First-principles data

formula & symmetry & system & theory & remark & result \\
\hline
reaction Ru(PhEt)(chd)(g) + 1/9 (CH3)3CNH2(g) → Ru(s) + 43/9 CH3CCH(g) + 1/9 HCN(g) & - & PhEt: ethylbenzene, chd: 1,3-cyclohexadiene & ωB97M(2) with measured sublimation enthalpies & the same calculation in ωB97M-V missed its lab check & ΔH(298 K) of reaction 8.06 eV \\
InGaZnO4 with an amorphous structure & - & Ga atom (neighbours O at 1.84, 1.90, 1.96, 2.00 and 2.07 Å; nearest metal Zn at 2.94 Å; 2.48 Å from the defect) at interstitial H (charge +1; as a hydroxyl; nearest metals Ga at 2.5 Å, Zn at 2.6 Å, Zn at 2.7 Å, In at 2.7 Å and Zn at 3.1 Å) & HSE06 ΔSCF on r2SCAN geometries & not checked against measurements; a learned potential made the glass; without the cell's charged background, about 0.2 eV higher per unit of positive charge & Ga 2p BE shift vs. mean Ga BE of the defect-free film 0.18 eV \\
the reaction WOI4* → WI4* + O* on Si-terminated tetragonal WSi2(112) & - & - & rev-vdW-DF2 & this method puts whole depositions too far uphill; the surface itself rearranges & reaction energy relative to isolated adsorbed species, without coadsorbate interactions -0.15 eV \\
atomic S adsorbed on α-quartz SiO2(0001) with 9.7 geminal silanols per nm² & - & θ = 0.70 nm⁻² & rev-vdW-DF2//r2SCAN+rVV10 & the same calculation in r2SCAN+rVV10 missed its lab check; at best metastable, as a reacted form is lower in r2SCAN+rVV10 & adsorption energy (negative if bound) -0.71 eV \\
diamond cubic Si & Fd-3m & interstitial vanadium (V, which isn't a vacancy), charge +2, spin 3/2, about Td symmetry, nucleus: Si with 4 Si at 2.34 to 2.35 Å, 4.82 Å from the atom with the most spin, mean of 4 alike & r2SCAN on HSE06 geometries & - & atomic spin population (Voronoi partitioning) 0.017 electrons \\
unsupported 8-cation-layer ZrO2 (112) slab cleaved from the tetragonal P42/nmc phase & - & indexing cell 3.6 Å × 3.6 Å × 5.2 Å, H2O uptake of 5 per 37 Å² per side & r2SCAN+rVV10 & not checked against measurements; it may have no barrier to the lower form; only metastable & ⟨d_bond⟩ in cation layer 1 from the surface (both faces averaged) 2.148 Å; ⟨d_bond⟩ in cation layer 2 from the surface (both faces averaged) 2.133 Å; ⟨d_bond⟩ in cation layer 3 from the surface (both faces averaged) 2.138 Å; ⟨d_bond⟩ in cation layer 4 from the surface (both faces averaged) 2.150 Å \\
bare TiN(100) & - & reaction MoCl5 → MoCl4* + Cl* at a full inhibitor layer of aniline (bound by aniline → C6H6N* + ½ H2; 4.5 per nm²), less one molecule per cell,, 1.78 nm² cell, gas at 10 Pa & transition-state theory on optB88-vdW//r2SCAN+rVV10 & not checked against measurements; from a constrained structure, not a true saddle; the top may be a constrained point on the way into the layer; with estimated vibrations & common logarithm of the rate coefficient for the reverse process (per second) at 400 °C -8.6; log10 of the reaction probability at 400 °C 0.0 \\
Al(Me-amd)Cl adsorbed on Al-terminated θ-CuAl2(001) & - & Me-amd: N,N'-dimethylacetamidinate & RPBE//rev-vdW-DF2 & the same calculation in rev-vdW-DF2 missed its lab check & ΔEf (vs. Al(s), CH4(g), NH3(g), HCl(g), H2(g)) 3.02 eV \\
TiCl4 adsorbed on amorphous HfO2 with 6.7 F per nm² & - & coverage 0.84 per nm², intact & RPA@PBEsol//r2SCAN+rVV10 & not checked against measurements; one small patch, and a learned potential made the glass; the surface is metastable, as it has a lower form; a bond of the surface opens & adsorption energy (negative if bound) -1.03 eV \\
In-Ga-Zn oxide (amorphous, 3:1:2 metal atomic ratio) & - & O atom (bonded to 2 In and 2 Zn; 3.00 Å from the defect) at interstitial H (charge -1; as H on metal; nearest metals In at 1.7 Å, Zn at 2.4 Å, Zn at 2.4 Å, Zn at 2.5 Å and In at 2.8 Å) & DFT (r2SCAN) & such values missed their lab check; a learned potential made the glass; usually not the lowest form at this charge & C_Q(¹⁷O) -1.91 MHz; electric-field-gradient (EFG) asymmetry η 0.66 \\
an N vacancy near the interface of Si3N4 on the polar faces of GaN & - & 5.1 Å into the amorphous Si3N4 from interface 1, the Ga face, (0001), of GaN against Si3N4, total charge +1, reaction: among the atoms of the N vacancy + H2, a step that breaks Si-N, Si-N and H-H and forms H-Si, N-Si, Si-H, Si-H and Si-N & hybrid DFT (HSE06) & one path at one site in one model; a more direct path may be much lower; not checked against measurements & forward energy barrier 0.50 eV \\
LaF3(0001) slab & - & reaction La* + 3 F* + 2 CO(g) → La vacancy + LaF3(CO)2(g) at a top La atom (originally bonded to 9 F), periodic surface cell, 1.33 nm² in area & rev-vdW-DF2//r2SCAN+rVV10 & not checked against measurements & energy change of the overall reaction per etched atom 4.72 eV \\
bare Mo(110) & - & reaction MoO2Cl2 → MoOCl2* + O* at a full inhibitor layer of N,N-dimethylaniline (bound by PhNMe2 → C8H10N* + ½ H2; 2.0 per nm²), 1.54 nm² cell & rev-vdW-DF2//r2SCAN+rVV10 & not checked against measurements; an unconfirmed saddle & transition-state energy referenced to the reactants at infinite separation -2.09 eV; Ea from the adsorbed state 0.55 eV; transition-state destabilization by the inhibitor (positive if raised), inhibited minus uninhibited surface at their respective best sites 2.55 eV \\
bare Cu(111) surface & - & band of the bend of NH bonded to C and two Cu (mixed with the skeletal bend at CH bonded to two C; skeletal bend at C bonded to two C and N; the 4th highest in wavenumber of 4 such; one mode per cell) at the reacting site after the step aniline → NHPh* + H* (aniline dissociates at a bond to H), computational cell 0.9 nm² in area & rev-vdW-DF2 & such values missed their lab check in r2SCAN+rVV10; the product may have lower forms & harmonic wavenumber 477 1/cm \\
decomposition of adsorbed SiH4 to adsorbed SiH3 and adsorbed H on silicon-terminated C54 TiSi2(111) with 10.3 preadsorbed chlorine atoms per square nanometer & - & slab area 1.36 × 10⁻¹⁴ cm² per cell & harmonic transition-state theory on rev-vdW-DF2 & this method missed its lab check on clean surfaces' barriers; the surface itself rearranges; the layer rearranges into a lower form than its reference; an adsorbed state may be short-lived; the layer has a lower arrangement that the search missed; counts from the reactant's rearranged layer; the top may be too high, as its layer is in a higher form than the reactant's; may include a further rebuilding of the surface & log10(k_rev/s⁻¹) at 300 °C, per site at unit coverages 5.9 \\
inverse spinel Zn2SnO4 & P4122 & Au-for-Zn substitution (AuZn), 4c Wyckoff site, 4 O neighbors, mean distance 1.99 Å & hybrid DFT (HSE06) & spin-orbit coupling matters here, and is left out; less sure for a partly filled d or f shell; the host's gap may be too narrow & (0/+1) CTL above the VBM 0.82 eV; (0/+1) CTL below the CBM 2.51 eV; (-1/0) CTL above the VBM 2.05 eV; (-1/0) CTL below the CBM 1.28 eV \\
amorphous indium-zinc oxide (5:1 In:Zn) & - & O atom (bonded to 3 In and 1 Zn; 2.87 Å from the defect) at interstitial H (charge +1; as a hydroxyl; nearest metals Zn at 2.2 Å, In at 2.5 Å, In at 2.5 Å, Zn at 2.7 Å and In at 2.8 Å) & DFT (r2SCAN) & not checked against measurements; a learned potential made the glass; without the cell's charged background, about 0.2 eV higher per unit of positive charge; with the core hole its sign may differ & initial-state chemical shift of the O 1s binding energy from its mean in the defect-free film 0.37 eV; initial-state O 1s core-level shift (CLS) from the same atom's binding energy in the pristine structure 0.13 eV \\